Neutral O at an interstitial site (Oᵢ) in ordered Ge₁.₅Si₁.₅N₄ (C2, no. 5) (28-atom host supercell, chemical potentials taken from the elemental phases) was studied in PBE (remark: doubtful), where its ΔE_f equals 1.30 eV.

Within PET-OMAD-S (machine-learned potential), a neutral Pd-on-Pt antisite defect (Pd_Pt) in PtPdSi (F4̄3m, no. 216) (24-atom host supercell, chemical potentials taken from the elemental phases) is found to have a ΔE_f of 0.13 eV.